First-principles data

optB88-vdW run on YSc2Cu, (110) thin film, film thickness ~8 Å, plane indexed on the ordered lattice, Li replacing the outermost Sc atoms finished: density of states within about 0.2 eV of the Fermi level = 1.127 states/eV per atom
DFT (PBEsol) run on RbMnO2 (P-1), neutral O monovacancy (site 4 of 6), 24 atoms per supercell (remark: not the ground state; doubtful: a missing or small moment may come from starting with too little spin, or none) finished: net spin moment of the cell = 24 μB, largest spin moment on one atom = 3.324 μB
PET-OMat-S (machine-learned potential) run on Ag2ZnSiS4 (Pmn2_1) (remark: without LO-TO splitting) finished: highest zone-center phonon frequency = 505 cm⁻¹
DFT (r2SCAN) run on RuPdGaAl (Pmmm), neutral Ru-on-Pd antisite defect, 32 atoms per supercell finished: mean outward shift of the defect site's first shell of neighbours = -0.057 Å, largest shift of a host atom = 0.060 Å
DFT (PBEsol) run on GdLa2O3, (10-10) thin film, ca. 9 Å thick, in the ordered crystal's own setting finished: lattice constant a = 3.523 Å, lattice constant b = 8.761 Å, mean distance to the nearest neighbour = 2.359 Å, height between the outermost atoms = 7.933 Å
DFT (r2SCAN) run on Mg2B (C2/m), C atom occupying a B lattice site, 1 of 18 replaced finished: lattice constant a = 5.416 Å, lattice constant b = 3.129 Å, lattice constant c = 11.20 Å, mean distance from the doped site to its 3 nearest neighbours = 1.742 Å, change in volume per atom = -0.954 %
hybrid DFT (HSE06) run on KCa2O6I (R3), neutral Ca-on-I antisite, 40-atom cell, from the pure elements (remark: doubtful: it includes the strain energy of another functional's geometry) finished: formation energy = 3.57 eV
DFT (r2SCAN) run on HfTiPt9In (I4/mmm) finished: volume = 15.8 Å³ per atom
mBEEF run on Hf2CN (P4/nmm), (110) surface, 9.1 Å film finished: calculated band gap = 0.00 eV
DD-r²SCANH run on NaBH4 (P42/nmc), Zn substituting for B, 1 in 8 finished: calculated widest gap near the Fermi level = 5.793 eV, calculated gap between filled and empty levels = 0.000 eV, net spin moment of the cell = 1 μB, largest spin moment on one atom = 0.132 μB
HISS run on Hf5TaC6, (010) thin film, film thickness ~15 Å, {110}-oriented with respect to the parent cubic axes, Si in place of the outermost C finished: density of states within about 0.2 eV of the Fermi level = 0.253 states/eV per atom
HISS run on ordered InP0.5As0.25Sb0.25 (P-4m2), neutral As-on-P antisite defect, 32 atoms per supercell finished: calculated widest gap near the Fermi level = 0.804 eV, calculated gap between filled and empty levels = 0.804 eV
DFT (PBEsol) run on RuPt2CuAl2 (P-4m2), neutral Cu-on-Pt antisite defect, 24 atoms per supercell finished: density of states within about 0.4 eV of the Fermi level = 0.677 states/eV per atom
r²SCAN+SOC run on SrIrSi (100) (P4/nmm), film thickness 12.2 Å finished: work function = 3.15 eV
DFT (PBEsol) run on VTaO4 (C2/m), neutral O monovacancy (site 2 of 4), 36 atoms per supercell (remark: doubtful: it relaxed to a cell whose proportions differ from the given one's by over 8%) finished: net spin moment of the cell = 14 μB, largest spin moment on one atom = 1.774 μB
HSEsol run on CoCu6Al (Pmmm), Fe atom occupying a Co lattice site, 1 of 4 replaced finished: density of states within about 0.4 eV of the Fermi level = 0.263 states/eV per atom, spin polarisation near the Fermi level = -1.10 %, net spin moment of the cell = 1.327 μB, largest spin moment on one atom = 3.438 μB
HISS run on ICl (iodine monochloride) (Cm), S atom occupying a Cl lattice site (2-fold site), 1 of 16 replaced finished: calculated widest gap near the Fermi level = 1.771 eV, calculated gap between filled and empty levels = 1.743 eV, net spin moment of the cell = 1 μB, largest spin moment on one atom = 0.529 μB
HISS run on Ti2HgCl4 (P-1), Se substituting for Cl (site 2 of 2), 1 in 16 (remark: doubtful: the cells may be in different spin or electronic states, so their differences needn't come from the stated change) finished: calculated widest gap near the Fermi level = 1.104 eV, calculated gap between filled and empty levels = 1.104 eV
hybrid DFT (HSE06) run on theta-alumina, W atom occupying an Al lattice site (4-fold site), 1 of 12 replaced (remark: doubtful: two programs disagree under PBEsol) finished: largest spin moment on one atom = 1.525 μB
BLYP run on KBiSSe (R3m), neutral Se interstitial, 28-atom cell, from the pure elements (remark: doubtful: it includes the strain energy of another functional's geometry) finished: formation energy = 2.31 eV
SG4 run on CaMg3Cu3 (0001) (P6_3/m), film thickness 10.6 Å finished: work function = 3.39 eV
DFT (r2SCAN) run on SrAg4Ge2 (100) (Cmmm), film thickness 8.8 Å finished: work function = 3.73 eV
PET-OMat-S (machine-learned potential) run on V4Au2CN (P-3m1), (10-10) surface, 10.1 Å film finished: surface energy = 2.18 J/m²
MEAM (force field) run on Co2Pt (001) (I4_1/amd), film thickness 21.9 Å finished: surface energy = 2.47 J/m²
DFT (PBEsol) run on LiSi2As3 (Imm2) finished: bulk modulus = 55 GPa
r²SCAN+D3(BJ) run on Hf2Pt2S3Se5 (P3m1), Ta substituting for Hf (site 2 of 2), 1 in 8 finished: lattice constant a = 3.656 Å, lattice constant c = 23.02 Å, mean distance from the doped site to its 6 nearest neighbours = 2.549 Å, change in volume per atom = -1.022 %
DFT (PBEsol) run on FeCo3Ni4 (R3m), (11-20) surface, 3.7 Å film finished: surface energy = 2.76 J/m²
HSEsol run on BeTlCl3 (110) (C2/m), film thickness 13.5 Å finished: calculated band gap = 5.39 eV
HSE12s run on Nb3TiC2Ge2 (P3m1), (11-20) surface, 6.3 Å film finished: density of states within about 0.2 eV of the Fermi level = 0.337 states/eV per atom
PET-OMat-S (machine-learned potential) run on Cd2Zn4STe5 (Cm) finished: formation energy = -0.50 eV per atom
SevenNet-0 (machine-learned potential) run on CsBi2F7 (100) (Cmmm), film thickness 7.3 Å finished: surface energy = 0.22 J/m²
DFT (PBEsol) run on Co2PtNi3Al6, (100) film, about 12 Å thick ({102} on the underlying tetragonal axes), with Ir for the outermost Co finished: net magnetic moment = 0.04 μB per atom